cubic SnWO4 | r²SCAN | ΔHf -2.0 eV atom⁻¹ [measured: SnWO4 (phase not stated): formation enthalpy = -1163 kJ/mol (298 K)]